{"compound": "BaIBr (barium bromide iodide)", "space_group": "Pnma, no. 62", "method": "r2SCAN+rVV10", "net spin moment [Bohr magnetons per atom]": 0.00}
{"compound": "double perovskite NbErSr2O6", "method": "r²SCAN", "remark": "4f moments left out", "net spin moment [Bohr magnetons per atom]": 0.00}
{"compound": "InCa", "space_group": "I4/mmm, no. 139", "method": "r2SCAN+rVV10", "net spin moment [Bohr magnetons per atom]": 0.00}
{"compound": "Al2Fe21B6", "space_group": "Fm-3m, no. 225", "method": "r²SCAN", "net spin moment [Bohr magnetons per atom]": 1.72}